* Al₄BAs₅ (I-4): DD-r²SCANH with spin-orbit coupling difference between the lowest direct and fundamental band gaps (E_dir − Eg) in DD-r2SCANH 0.59 eV
* dicopper oxide (Pn-3m): DD-r²SCANH with spin-orbit coupling difference between the lowest direct and fundamental band gaps (E_dir − Eg) in DD-r2SCANH 0.00 eV
* cubic rubidium magnesium trifluoride: DD-r²SCANH with spin-orbit coupling difference between the lowest direct and fundamental band gaps (E_dir − Eg) in DD-r2SCANH 0.03 eV
* caesium hexafluoroplatinate(IV) (P-3m1): DD-r²SCANH with spin-orbit coupling difference between the lowest direct and fundamental band gaps (E_dir − Eg) in DD-r2SCANH 0.01 eV
* beta-mercury(II) chromate: DD-r²SCANH with spin-orbit coupling difference between the lowest direct and fundamental band gaps (E_dir − Eg) in DD-r2SCANH 0.00 eV
* CaCdO₂ (R-3m): DD-r²SCANH with spin-orbit coupling difference between the lowest direct and fundamental band gaps (E_dir − Eg) in DD-r2SCANH 0.57 eV
* ZnIn₂Br₄ (P4₂/mcm): DD-r²SCANH with spin-orbit coupling difference between the lowest direct and fundamental band gaps (E_dir − Eg) in DD-r2SCANH 0.38 eV
* beta-tellurium(VI) oxide: DD-r²SCANH with spin-orbit coupling difference between the lowest direct and fundamental band gaps (E_dir − Eg) in DD-r2SCANH 0.01 eV
* barium silicofluoride (R-3): DD-r²SCANH with spin-orbit coupling difference between the lowest direct and fundamental band gaps (E_dir − Eg) in DD-r2SCANH 0.00 eV
* MgH₂SO₄F₂ (P2₁/c): DD-r²SCANH difference between the lowest direct and fundamental band gaps (E_dir − Eg) in DD-r2SCANH 0.00 eV
* RbBa₂Nb₃O₁₀ (P1): DD-r²SCANH with spin-orbit coupling difference between the lowest direct and fundamental band gaps (E_dir − Eg) in DD-r2SCANH 0.44 eV
* BaBeSiO₄ (Cm): DD-r²SCANH with spin-orbit coupling difference between the lowest direct and fundamental band gaps (E_dir − Eg) in DD-r2SCANH 0.05 eV
* Si₃P₂H₆ (I2₁3): DD-r²SCANH difference between the lowest direct and fundamental band gaps (E_dir − Eg) in DD-r2SCANH 0.07 eV
* Tl3VSe4 (I-43m): DD-r²SCANH with spin-orbit coupling difference between the lowest direct and fundamental band gaps (E_dir − Eg) in DD-r2SCANH 0.00 eV
* Ba₃In₂O₅Cl₂ (I4/mmm): DD-r²SCANH with spin-orbit coupling difference between the lowest direct and fundamental band gaps (E_dir − Eg) in DD-r2SCANH 0.93 eV
* LiLaS₂ (P3m1): DD-r²SCANH with spin-orbit coupling difference between the lowest direct and fundamental band gaps (E_dir − Eg) in DD-r2SCANH 0.26 eV
* HSiBO3 (R3): DD-r²SCANH difference between the lowest direct and fundamental band gaps (E_dir − Eg) in DD-r2SCANH 0.17 eV
* Li2MgSiSe4 (Pmn21): DD-r²SCANH with spin-orbit coupling difference between the lowest direct and fundamental band gaps (E_dir − Eg) in DD-r2SCANH 0.00 eV
* CaSnSiO5 (C2/c): DD-r²SCANH with spin-orbit coupling difference between the lowest direct and fundamental band gaps (E_dir − Eg) in DD-r2SCANH 0.12 eV
* Ra2GaNbO6 (Fm-3m): DD-r²SCANH with spin-orbit coupling difference between the lowest direct and fundamental band gaps (E_dir − Eg) in DD-r2SCANH 0.11 eV
* Ba₂SrHf₂SnO₉ (P-3m1): DD-r²SCANH with spin-orbit coupling difference between the lowest direct and fundamental band gaps (E_dir − Eg) in DD-r2SCANH 0.23 eV
* Ra₂SrMoO₆ (R-3): DD-r²SCANH with spin-orbit coupling difference between the lowest direct and fundamental band gaps (E_dir − Eg) in DD-r2SCANH 0.00 eV
* Hg₄O₂BrF (P-1): DD-r²SCANH with spin-orbit coupling difference between the lowest direct and fundamental band gaps (E_dir − Eg) in DD-r2SCANH 0.19 eV
* Rb2Cu2TiS4 (P42/mcm): DD-r²SCANH with spin-orbit coupling difference between the lowest direct and fundamental band gaps (E_dir − Eg) in DD-r2SCANH 0.37 eV
* KInSe₂ (I-42d): DD-r²SCANH with spin-orbit coupling difference between the lowest direct and fundamental band gaps (E_dir − Eg) in DD-r2SCANH 0.00 eV
* scheelite-type sodium bismuth double tungstate (I-4): DD-r²SCANH with spin-orbit coupling difference between the lowest direct and fundamental band gaps (E_dir − Eg) in DD-r2SCANH 0.39 eV
* lithium aluminum disulfide (Pna2₁): DD-r²SCANH difference between the lowest direct and fundamental band gaps (E_dir − Eg) in DD-r2SCANH 0.12 eV
* LaRhS₃ (Pnma): DD-r²SCANH with spin-orbit coupling difference between the lowest direct and fundamental band gaps (E_dir − Eg) in DD-r2SCANH 0.00 eV
* TlLaSe₂ (Fd-3m): DD-r²SCANH with spin-orbit coupling difference between the lowest direct and fundamental band gaps (E_dir − Eg) in DD-r2SCANH 0.45 eV
* BeSnF₄ (P4/n): DD-r²SCANH with spin-orbit coupling difference between the lowest direct and fundamental band gaps (E_dir − Eg) in DD-r2SCANH 0.00 eV
* tetragonal scheelite bismuth orthovanadate: DD-r²SCANH with spin-orbit coupling difference between the lowest direct and fundamental band gaps (E_dir − Eg) in DD-r2SCANH 0.08 eV
* NaSi₂BO₆ (I-4): DD-r²SCANH difference between the lowest direct and fundamental band gaps (E_dir − Eg) in DD-r2SCANH 0.00 eV